{"formula": "WVS2Se2", "sg": "P3m1", "xc": "DFT (LDA)", "D(E) averaged from about 0.2 eV below to about 0.2 eV above E_F [states/eV per atom]": 0.553, "highest spin moment of any atom [μB]": 0.000, "spin polarization P close to the Fermi level [%]": -31.74}
{"formula": "Si4TiWZr2", "sg": "Pm", "case": "uniaxial strain ε = -2.4% along [100]", "xc": "vdW-DF-C09", "D(E) averaged from about 0.2 eV below to about 0.2 eV above E_F [states/eV per atom]": 0.565}
{"formula": "ThS", "sg": "Fm-3m", "xc": "rVV10", "D(E) averaged from about 0.2 eV below to about 0.2 eV above E_F [states/eV per atom]": 0.665, "average Fermi velocity [10⁵ m/s]": 5.756, "VRH shear modulus G [GPa]": 33.35, "polycrystalline Young's modulus (Hill) [GPa]": 91.20, "second-order elastic constant C11 [GPa]": 280.9, "second-order elastic constant C12 [GPa]": 31.26}
{"formula": "NSSn2", "sg": "P4/mmm", "xc": "DFT (LDA)", "D(E) averaged from about 0.2 eV below to about 0.2 eV above E_F [states/eV per atom]": 0.632}
{"formula": "Pd4SiGe3", "sg": "Pm", "case": "at 10 GPa", "xc": "vdW-DF-cx", "D(E) averaged from about 0.2 eV below to about 0.2 eV above E_F [states/eV per atom]": 0.241}
{"formula": "ReSe4W", "case": "isolated sheet, under an in-plane biaxial strain of +3.6%", "xc": "DFT (LDA)", "D(E) averaged from about 0.2 eV below to about 0.2 eV above E_F [states/eV per atom]": 0.398}
{"formula": "Co6TaW", "sg": "P-6m2", "xc": "DFT-r2SCAN", "D(E) averaged from about 0.2 eV below to about 0.2 eV above E_F [states/eV per atom]": 0.908}
{"formula": "AuCu2In", "sg": "F-43m", "case": "at 8 GPa", "xc": "DFT-PBE", "D(E) averaged from about 0.2 eV below to about 0.2 eV above E_F [states/eV per atom]": 0.253, "average Fermi velocity [10⁵ m/s]": 13.09}
{"formula": "MoN2Ru2Ti", "sg": "P4mm", "xc": "DFT-PBEsol", "D(E) averaged from about 0.2 eV below to about 0.2 eV above E_F [states/eV per atom]": 0.798}
{"formula": "beta1-NiZn", "sg": "P4/mmm", "case": "uniaxial strain ε = -3% along [100]", "xc": "DFT-PBEsol", "D(E) averaged from about 0.2 eV below to about 0.2 eV above E_F [states/eV per atom]": 0.326, "elastic strain energy [meV per atom]": 4.967, "longitudinal stress in uniaxial tension (+) or compression (−) [GPa]": -4.784}
{"formula": "L12 yttrium trialuminide", "xc": "DFT-r2SCAN", "D(E) averaged from about 0.2 eV below to about 0.2 eV above E_F [states/eV per atom]": 0.286, "VRH shear modulus G [GPa]": 68.90, "polycrystalline Young's modulus (Hill) [GPa]": 161.2, "second-order elastic constant C11 [GPa]": 171.1, "second-order elastic constant C12 [GPa]": 36.65, "second-order elastic constant C44 [GPa]": 70.04}
{"formula": "B2NSb", "sg": "C2/m", "xc": "r2SCAN+rVV10", "remark": "doubtful: the cells may differ in a second way, such as a distortion that only some of them made, so their differences needn't come from the stated change", "D(E) averaged from about 0.2 eV below to about 0.2 eV above E_F [states/eV per atom]": 0.070}
{"formula": "MgSnAs2", "sg": "R3m", "case": "+1.5% uniaxial strain along [11-20], other dimensions held", "xc": "DFT-PBEsol", "remark": "doubtful: the k-mesh, or the interpolation on it, may be too coarse", "D(E) averaged from about 0.2 eV below to about 0.2 eV above E_F [states/eV per atom]": 0.083}
{"formula": "CMgNi3", "sg": "Pm-3m", "case": "at 3 GPa", "xc": "LDA (VWN)", "D(E) averaged from about 0.2 eV below to about 0.2 eV above E_F [states/eV per atom]": 0.860}
{"formula": "La2ScTa", "sg": "Pmm2", "case": "constrained to the La2ScV lattice", "xc": "DFT-PBE", "D(E) averaged from about 0.2 eV below to about 0.2 eV above E_F [states/eV per atom]": 1.448, "average Fermi velocity [10⁵ m/s]": 2.303}
{"formula": "BaCoOSe", "sg": "Cmcm", "case": "biaxially strained by +2.4% in the (001) plane", "xc": "DFT-PBEsol", "D(E) averaged from about 0.2 eV below to about 0.2 eV above E_F [states/eV per atom]": 0.570, "spin polarization P close to the Fermi level [%]": -67.69, "highest spin moment of any atom [μB]": 2.280, "elastic strain energy [meV per atom]": 9.637, "half-trace of the in-plane stress tensor (compression negative) [GPa]": 3.166}
{"formula": "NaCl-type indium(II) selenide", "xc": "PBE+D3(BJ)", "D(E) averaged from about 0.2 eV below to about 0.2 eV above E_F [states/eV per atom]": 0.491, "average Fermi velocity [10⁵ m/s]": 8.534, "total-energy difference E − E_P63/mmc [meV per atom]": 22.25}
{"formula": "Si2CGe", "sg": "Pmm2", "case": "+4.5% shear strain between [100] and [001]", "xc": "PBEsol+SOC", "D(E) averaged from about 0.2 eV below to about 0.2 eV above E_F [states/eV per atom]": 0.150, "average Fermi velocity [10⁵ m/s]": 4.781}
{"formula": "delta-hafnium(III) nitride", "xc": "BLYP", "D(E) averaged from about 0.2 eV below to about 0.2 eV above E_F [states/eV per atom]": 0.330, "average Fermi velocity [10⁵ m/s]": 10.21}
{"formula": "SbTeTh", "sg": "P4/nmm", "case": "biaxially strained by +1.5% in the (001) plane", "xc": "r2SCAN+rVV10", "D(E) averaged from about 0.2 eV below to about 0.2 eV above E_F [states/eV per atom]": 0.381}
{"formula": "LaRhSn3", "sg": "I4mm", "xc": "DFT-r2SCAN", "D(E) averaged from about 0.2 eV below to about 0.2 eV above E_F [states/eV per atom]": 0.340}
{"formula": "NbO6Sr2Ti", "sg": "P4/mmm", "case": "biaxially strained by +1.5% in the (100) plane", "xc": "DFT (LDA)", "D(E) averaged from about 0.2 eV below to about 0.2 eV above E_F [states/eV per atom]": 0.189, "elastic strain energy [meV per atom]": 6.890, "half-trace of the in-plane stress tensor (compression negative) [GPa]": 6.154}
{"formula": "Mn4GaAlB4", "sg": "C2/m", "case": "+1% biaxial strain in the (010) plane", "xc": "DFT-PBEsol", "D(E) averaged from about 0.2 eV below to about 0.2 eV above E_F [states/eV per atom]": 0.585, "spin polarization P close to the Fermi level [%]": 25.54, "highest spin moment of any atom [μB]": 0.477}
{"formula": "MoN2Zr", "sg": "P-3m1", "case": "at 7.5 GPa", "xc": "DFT-PBEsol", "D(E) averaged from about 0.2 eV below to about 0.2 eV above E_F [states/eV per atom]": 0.310}
{"formula": "Hf3Mo3Sn2", "sg": "R32", "xc": "DFT-PBEsol", "D(E) averaged from about 0.2 eV below to about 0.2 eV above E_F [states/eV per atom]": 0.981}
{"formula": "LaPd5", "sg": "P6/mmm", "case": "constrained to the LaNi5 lattice", "xc": "DFT-PBE", "D(E) averaged from about 0.2 eV below to about 0.2 eV above E_F [states/eV per atom]": 0.601}
{"formula": "B2 HfRu", "sg": "Pm-3m", "xc": "DFT-r2SCAN", "D(E) averaged from about 0.2 eV below to about 0.2 eV above E_F [states/eV per atom]": 0.182, "average Fermi velocity [10⁵ m/s]": 7.856, "VRH shear modulus G [GPa]": 109.5, "polycrystalline Young's modulus (Hill) [GPa]": 280.2, "second-order elastic constant C11 [GPa]": 415.1, "second-order elastic constant C12 [GPa]": 110.6}
{"formula": "Cu2NiSn", "sg": "Pm", "case": "[001]–[010] shear strain: +4.5%", "xc": "rSCAN", "D(E) averaged from about 0.2 eV below to about 0.2 eV above E_F [states/eV per atom]": 0.431, "elastic strain energy [meV per atom]": 4.186, "shear stress [GPa]": 2.204}
{"formula": "MoRu3", "sg": "Pm-3m", "xc": "DFT-PBE", "D(E) averaged from about 0.2 eV below to about 0.2 eV above E_F [states/eV per atom]": 0.899, "average Fermi velocity [10⁵ m/s]": 5.075, "VRH shear modulus G [GPa]": 160.5, "polycrystalline Young's modulus (Hill) [GPa]": 409.2, "second-order elastic constant C11 [GPa]": 437.4, "second-order elastic constant C12 [GPa]": 235.4}
{"formula": "MnNi2Pt", "sg": "C2/m", "xc": "LAK", "D(E) averaged from about 0.2 eV below to about 0.2 eV above E_F [states/eV per atom]": 0.691, "average Fermi velocity [10⁵ m/s]": 3.657, "spin polarization P close to the Fermi level [%]": -58.33, "highest spin moment of any atom [μB]": 3.895}
{"formula": "GeSn3", "sg": "C2/m", "xc": "DFT (LDA)", "D(E) averaged from about 0.2 eV below to about 0.2 eV above E_F [states/eV per atom]": 0.426}
{"formula": "C2Pb3Si3", "sg": "P3m1", "xc": "DFT-PBEsol", "D(E) averaged from about 0.2 eV below to about 0.2 eV above E_F [states/eV per atom]": 0.381}